Computed values

hexagonal Pr₂O₂S (praseodymium oxysulfide) (space group P6₃/mmc, hexagonal)
functional: r²SCAN+rVV10
remark: 4f moments left out
net magnetic moment: 0.00 μB per atom

orthorhombic SnCaSr₂BaSeS₄ (space group Pmn2₁, orthorhombic)
functional: r²SCAN+rVV10
net magnetic moment: 0.00 μB per atom

rhombohedral IrRhSe₃ (space group R3̄, rhombohedral)
functional: r²SCAN+rVV10
net magnetic moment: 0.00 μB per atom

monoclinic CdBa₂As₂ (space group Pm, monoclinic)
functional: r²SCAN
net magnetic moment: 0.00 μB per atom

trigonal Ag₁₁ScLi₂B₄ (space group P3̄m1, trigonal)
functional: r²SCAN
net magnetic moment: 0.00 μB per atom

In2SbTe (space group R-3m)
functional: r²SCAN+rVV10
net magnetic moment: 0.00 μB per atom

PtSiS (space group P213)
functional: optB86b-vdW
net magnetic moment: 0.00 μB per atom

cubic TlKCs₂F₆ (space group Fm3̄m, cubic)
functional: r²SCAN+rVV10
net magnetic moment: 0.00 μB per atom

rhombohedral NaSnBr₃ (sodium tin bromide) (space group R3c, rhombohedral)
functional: r²SCAN+rVV10
net magnetic moment: 0.00 μB per atom

rhombohedral Sn₃PbO₈ (space group R3̄, rhombohedral)
functional: r²SCAN+rVV10
net magnetic moment: 0.00 μB per atom

tetragonal Au₄Pd₄Sb (space group I4/mmm, tetragonal)
functional: GGA-PBEsol
net magnetic moment: 0.00 μB per atom

rhombohedral AlCo₃O₆ (space group R3, rhombohedral)
functional: r²SCAN
net magnetic moment: 0.40 μB per atom